Simulation summary

DFT (PBEsol) gives Bi3 Sb1 Se3 Te3 in Cm, no. 8 a volume of 30.2 Å³ per atom.